Formula  Method  Result
W(110) on BaO(110) (rock salt structure)  r2SCAN+rVV10 with HSE06 band edges  φBn 0.0530 eV
orthorhombic CaZrO3(001)/tetragonal CuInSe2(110) heterointerface  r2SCAN+rVV10 with HSE06 band edges  band offset VBM(CaZrO3) − VBM(CuInSe2) -2.57 eV; band offset CBM(CaZrO3) − CBM(CuInSe2) 2.32 eV
face-centered cubic Pt(111)/cubic MgAu(111), lattice match 2  r2SCAN+rVV10  interface separation energy 2.91 J m⁻²; shortest interatomic distance across the interface 2.51 Å; Φ(Pt) − Φ(MgAu) 2.28 eV
interface of CdS with Hg0.6875Cd0.3125S, pseudomorphic on ZnTe(001)  HSE06 + spin-orbit coupling  band offset CBM(Hg0.6875Cd0.3125S) − CBM(CdS) -0.801 eV; band offset VBM(CdS) − VBM(Hg0.6875Cd0.3125S) -0.438 eV; calculated band gap of CdS 1.91 eV; calculated band gap of Hg0.6875Cd0.3125S 0.674 eV